- ZnPtTi₄, slab cut parallel to the (101) plane, about 9 Å thick, with Hf for the outermost Ti: DFT-PBEsol electronic density of states near the Fermi level (within about 0.2 eV) 0.912 states/eV per atom
- tetragonal Pd₂PtHf(100) surface (I4/mmm, #139), 9.9 Å film: DFT-r2SCAN electronic density of states near the Fermi level (within about 0.2 eV) 0.345 states/eV per atom
- orthorhombic Sc₂SbBi(010) surface (Pbcm, #57), 10.8 Å film: v2-sregTM electronic density of states near the Fermi level (within about 0.2 eV) 0.185 states/eV per atom
- La6PtZn5 (Cmmm), (010) surface, 7.8 Å film: vdW-DF3-opt1 electronic density of states near the Fermi level (within about 0.2 eV) 1.096 states/eV per atom
- L12 Tl₃Yb(111) surface, 10.9 Å film: MVS (remark: doubtful) electronic density of states near the Fermi level (within about 0.2 eV) 0.690 states/eV per atom
- orthorhombic Mo₄W₃Ta (Immm, #71): HISS electronic density of states near the Fermi level (within about 0.2 eV) 0.301 states/eV per atom
- tetragonal Mn₂ZrB₂(100) surface (I4/mmm, #139), 10.1 Å film: DFT-HSE06 electronic density of states near the Fermi level (within about 0.2 eV) 0.346 states/eV per atom, spin polarisation of the electronic states near the Fermi level 0.54 %, maximum spin magnetic moment on a single atom 3.953 μ_B
- tetragonal SnAu₂(110) surface (I4/mmm, #139), 13.1 Å film: DFT (LDA) (remark: doubtful) electronic density of states near the Fermi level (within about 0.2 eV) 0.352 states/eV per atom
- tetragonal TaTi₂Ge (P4/mmm, #123): DFT (LDA) electronic density of states near the Fermi level (within about 0.2 eV) 0.824 states/eV per atom, mean magnitude of the group velocity on the Fermi surface 2.932 10⁵ m/s
- tetragonal Sc₅GeS₄(110) surface (I4/m, #87), 11.7 Å film: DFT-r2SCAN electronic density of states near the Fermi level (within about 0.2 eV) 0.499 states/eV per atom
- cubic AgPdZrMg(110) surface (F4̄3m, #216), 13.9 Å film: TM electronic density of states near the Fermi level (within about 0.2 eV) 0.667 states/eV per atom
- tetragonal Al₄Mo(110) surface (I4/m, #87), 9.3 Å film: DFT-PBEsol electronic density of states near the Fermi level (within about 0.2 eV) 0.591 states/eV per atom
- monoclinic Ca₂Sr₃Ba₄(100) surface (C2/m, #12), 9.0 Å film: DFT-PBEsol electronic density of states near the Fermi level (within about 0.2 eV) 2.350 states/eV per atom
- tetragonal AlRh₅Ti₄(110) surface (P4/mmm, #123), 4.1 Å film: DFT-HSE06 electronic density of states near the Fermi level (within about 0.2 eV) 0.614 states/eV per atom
- tetragonal In₈Sr(100) surface (I4/mmm, #139), 14.7 Å film: r²SCAN+D4 (remark: doubtful) electronic density of states near the Fermi level (within about 0.2 eV) 0.347 states/eV per atom
- tetragonal Au₈Rh (I4/mmm, #139): DFT-r2SCAN electronic density of states near the Fermi level (within about 0.2 eV) 0.468 states/eV per atom
- rhombohedral ZnNi₄ (R3̄m, #166): DFT-PBEsol electronic density of states near the Fermi level (within about 0.2 eV) 1.368 states/eV per atom, spin polarisation of the electronic states near the Fermi level -63.62 %, maximum spin magnetic moment on a single atom 0.627 μ_B
- rhombohedral Ga₄PtRu₃(101̄0) surface (R3̄m, #166), 4.9 Å film: DFT-r2SCAN electronic density of states near the Fermi level (within about 0.2 eV) 0.860 states/eV per atom
- Mg3Au2In (P4/mmm): DFT-HSE06 (remark: doubtful) electronic density of states near the Fermi level (within about 0.2 eV) 0.285 states/eV per atom
- rhombohedral AlCu₇(112̄0) surface (R3̄m, #166), 3.9 Å film: DFT-PBEsol electronic density of states near the Fermi level (within about 0.2 eV) 0.359 states/eV per atom
- tetragonal Sn₂Pd₄Ca(101) surface (I4/mcm, #140), 8.7 Å film: DFT-PBEsol electronic density of states near the Fermi level (within about 0.2 eV) 0.444 states/eV per atom
- GaTi₂C MAX phase(112̄0) surface, 7.6 Å film: r²SCAN+SOC electronic density of states near the Fermi level (within about 0.2 eV) 0.726 states/eV per atom
- tetragonal NiCo₂Fe₂(100) surface (I4mm, #107), 4.9 Å film: DFT-r2SCAN electronic density of states near the Fermi level (within about 0.2 eV) 0.910 states/eV per atom, spin polarisation of the electronic states near the Fermi level -67.76 %, maximum spin magnetic moment on a single atom 3.123 μ_B
- orthorhombic NiCrP(010) surface (Pnma, #62), 5.2 Å film: DFT-PBEsol (remark: not the ground state) electronic density of states near the Fermi level (within about 0.2 eV) 0.742 states/eV per atom, spin polarisation of the electronic states near the Fermi level 20.70 %, maximum spin magnetic moment on a single atom 2.739 μ_B